{"compound": "Cu2CdSiTe2Se2", "space_group": "Fmm2", "method": "r2SCAN with spin–orbit coupling", "valence split off energy [eV]": 0.30, "valence spin splitting [meV]": 5, "valence spin splitting coefficient α [eV Å]": 0.44, "conduction spin splitting [meV]": 8, "conduction spin splitting coefficient α [eV Å]": 0.52}
{"compound": "K2SrThSe4", "space_group": "P2/m", "method": "r2SCAN with spin–orbit coupling", "valence split off energy [eV]": 0.28, "valence spin splitting [meV]": 0.00, "valence spin splitting coefficient α [eV Å]": 0.00, "conduction spin splitting [meV]": 0.00, "conduction spin splitting coefficient α [eV Å]": 0.00}
{"compound": "Ba2Ac2S5", "space_group": "Cmce", "method": "r2SCAN with spin–orbit coupling", "valence split off energy [eV]": 0.24, "valence spin splitting [meV]": 0.00, "valence spin splitting coefficient α [eV Å]": 0.00, "conduction spin splitting [meV]": 0.00, "conduction spin splitting coefficient α [eV Å]": 0.00}
{"compound": "SrCaMgSbAs", "space_group": "Cmc21", "method": "r2SCAN with spin–orbit coupling", "valence split off energy [eV]": 0.45, "valence spin splitting [meV]": 25, "valence spin splitting coefficient α [eV Å]": 0.48, "conduction spin splitting [meV]": 0.00}
{"compound": "Cs3YSc2Se6", "space_group": "C2/m", "method": "r2SCAN with spin–orbit coupling", "valence split off energy [eV]": 0.42, "valence spin splitting [meV]": 0.00, "valence spin splitting coefficient α [eV Å]": 0.00, "conduction spin splitting [meV]": 0.00, "conduction spin splitting coefficient α [eV Å]": 0.00}
{"compound": "spinel Lu2MgSe4", "method": "r2SCAN with spin–orbit coupling", "valence split off energy [eV]": 0.42, "valence spin splitting [meV]": 0.00, "valence spin splitting coefficient α [eV Å]": 0.00, "conduction spin splitting [meV]": 0.00, "conduction spin splitting coefficient α [eV Å]": 0.00}
{"compound": "YSeBr", "space_group": "Pmmn", "method": "r2SCAN with spin–orbit coupling", "valence split off energy [eV]": 0.42, "valence spin splitting [meV]": 0.00, "valence spin splitting coefficient α [eV Å]": 0.00, "conduction spin splitting [meV]": 0.00, "conduction spin splitting coefficient α [eV Å]": 0.00}
{"compound": "Zn2TeSe", "space_group": "P-4m2", "method": "r2SCAN with spin–orbit coupling", "valence split off energy [eV]": 0.66, "valence spin splitting [meV]": 0.00, "conduction spin splitting [meV]": 0.00}
{"compound": "ordered Mg0.5Cd0.5SnP2", "space_group": "I-4", "method": "r2SCAN with spin–orbit coupling", "valence split off energy [eV]": 0.079, "valence spin splitting [meV]": 0.00, "conduction spin splitting [meV]": 0.00}
{"compound": "Ba2GeS4", "space_group": "Ama2", "method": "r2SCAN with spin–orbit coupling", "valence split off energy [eV]": 0.11, "valence spin splitting [meV]": 0.00, "valence spin splitting coefficient α [eV Å]": 0.15, "conduction spin splitting [meV]": 0.00}
{"compound": "LiTl2AgSe4", "space_group": "I-4", "method": "r2SCAN with spin–orbit coupling", "valence split off energy [eV]": 0.25, "valence spin splitting [meV]": 0.00, "valence spin splitting coefficient α [eV Å]": 0.09, "conduction spin splitting [meV]": 0.00, "conduction spin splitting coefficient α [eV Å]": 0.15}
{"compound": "Cs3CaMg2Br9", "space_group": "P-3m1", "method": "r2SCAN with spin–orbit coupling", "valence split off energy [eV]": 0.28, "valence spin splitting [meV]": 0.00, "valence spin splitting coefficient α [eV Å]": 0.00, "conduction spin splitting [meV]": 0.00, "conduction spin splitting coefficient α [eV Å]": 0.00}
{"compound": "YAlF6", "space_group": "Fm-3m", "method": "r2SCAN with spin–orbit coupling", "valence split off energy [eV]": 0.033, "valence spin splitting [meV]": 0.00, "valence spin splitting coefficient α [eV Å]": 0.00, "conduction spin splitting [meV]": 0.00, "conduction spin splitting coefficient α [eV Å]": 0.00}
{"compound": "2H-zinc monosulfide", "method": "r2SCAN with spin–orbit coupling", "valence split off energy [eV]": 0.055, "valence spin splitting [meV]": 0.00, "conduction spin splitting [meV]": 0.00}
{"compound": "YScSe3", "space_group": "R3c", "method": "r2SCAN with spin–orbit coupling", "valence split off energy [eV]": 0.42, "valence spin splitting [meV]": 0.00, "conduction spin splitting [meV]": 4}
{"compound": "CeThTiN4", "space_group": "Cmcm", "method": "r2SCAN with spin–orbit coupling", "valence split off energy [eV]": 0.082, "valence spin splitting [meV]": 0.00, "valence spin splitting coefficient α [eV Å]": 0.00, "conduction spin splitting [meV]": 0.00, "conduction spin splitting coefficient α [eV Å]": 0.00}
{"compound": "Sr2ZnHfSe5", "space_group": "Cmc21", "method": "r2SCAN with spin–orbit coupling", "valence split off energy [eV]": 0.32, "valence spin splitting [meV]": 0.00, "valence spin splitting coefficient α [eV Å]": 0.16, "conduction spin splitting [meV]": 0.00}
{"compound": "ordered Ga0.875Al0.125As", "space_group": "F-43m", "method": "r2SCAN with spin–orbit coupling", "valence split off energy [eV]": 0.32, "valence spin splitting [meV]": 0.00, "conduction spin splitting [meV]": 0.00}
{"compound": "RaThP2", "space_group": "R-3m", "method": "r2SCAN with spin–orbit coupling", "valence split off energy [eV]": 0.16, "valence spin splitting [meV]": 0.00, "valence spin splitting coefficient α [eV Å]": 0.00, "conduction spin splitting [meV]": 0.00, "conduction spin splitting coefficient α [eV Å]": 0.00}
{"compound": "NiAs-type magnesium selenide", "method": "r2SCAN with spin–orbit coupling", "valence split off energy [eV]": 0.41, "valence spin splitting [meV]": 0.00, "valence spin splitting coefficient α [eV Å]": 0.00, "conduction spin splitting [meV]": 0.00, "conduction spin splitting coefficient α [eV Å]": 0.00}
{"compound": "Ca6Se5S", "space_group": "C2/m", "method": "r2SCAN with spin–orbit coupling", "valence split off energy [eV]": 0.36, "valence spin splitting [meV]": 0.00, "valence spin splitting coefficient α [eV Å]": 0.00, "conduction spin splitting [meV]": 0.00, "conduction spin splitting coefficient α [eV Å]": 0.00}
{"compound": "LiAcOS", "space_group": "P4/nmm", "method": "r2SCAN with spin–orbit coupling", "valence split off energy [eV]": 0.24, "valence spin splitting [meV]": 0.00, "valence spin splitting coefficient α [eV Å]": 0.00, "conduction spin splitting [meV]": 0.00, "conduction spin splitting coefficient α [eV Å]": 0.00}
{"compound": "Mg6Sb2PN", "space_group": "Fm-3m", "method": "r2SCAN with spin–orbit coupling", "valence split off energy [eV]": 0.44, "valence spin splitting [meV]": 0.00, "valence spin splitting coefficient α [eV Å]": 0.00, "conduction spin splitting [meV]": 0.00, "conduction spin splitting coefficient α [eV Å]": 0.00}
{"compound": "Ca4Al6O12S", "space_group": "I-43m", "method": "r2SCAN with spin–orbit coupling", "valence split off energy [eV]": 0.057, "valence spin splitting [meV]": 0.00, "conduction spin splitting [meV]": 0.00}